DFT results

Crystal	Space group	System	Functional	Remark	Result
ordered Ga0.75Al0.25P	P-43m, no. 215	Ag atom occupying a Ga lattice site (Ag_Ga), chemically ordered alloy	DFT (r2SCAN)	the spin is unsure	number of unpaired electrons (q = +1) 3; number of unpaired electrons (q = -1) 1; number of unpaired electrons (q = -2) 0.0; on-site magnetic moment of Ag in the +1 charge state, integrated over the PAW sphere 0.33 μ_B
Aurivillius-phase SrBi2Ta2O9	Cmc2_1, no. 36	Mn atom occupying a Sr lattice site (Mn_Sr)	DFT (r2SCAN)	-	number of unpaired electrons (q = +4) 1; number of unpaired electrons (q = +3) 2; number of unpaired electrons (q = +2) 3; number of unpaired electrons (q = +1) 4; number of unpaired electrons (q = 0) 5; on-site magnetic moment of Mn in the +4 charge state, integrated over the PAW sphere 1.98 μ_B
Zn4SeS3	P-43m	Sb on Zn's site, an ordered alloy	DFT (r2SCAN)	-	number of unpaired electrons (q = +2) 1; number of unpaired electrons (q = +1) 0.0; number of unpaired electrons (q = 0) 1; number of unpaired electrons (q = -1) 0.0; on-site magnetic moment of Sb in the +2 charge state, integrated over the PAW sphere 0.12 μ_B; on-site magnetic moment of Sb in the 0 charge state, integrated over the PAW sphere 0.28 μ_B
rhombohedral Bi2Se3	R-3m	Fe on Bi's site	r2SCAN+rVV10	-	number of unpaired electrons (q = 0) 5; number of unpaired electrons (q = -1) 4; on-site magnetic moment of Fe in the 0 charge state, integrated over the PAW sphere 3.73 μ_B; on-site magnetic moment of Fe in the -1 charge state, integrated over the PAW sphere 3.46 μ_B
ordered Mg0.75Cd0.25Te	P-43m, no. 215	O in an interstitial position (O_i), chemically ordered alloy	r2SCAN+rVV10	the spin is unsure; a lower state may be missing	number of unpaired electrons (q = +1) 1; number of unpaired electrons (q = 0) 0.0; number of unpaired electrons (q = -2) 0.0; on-site magnetic moment of O in the +1 charge state, integrated over the PAW sphere 0.06 μ_B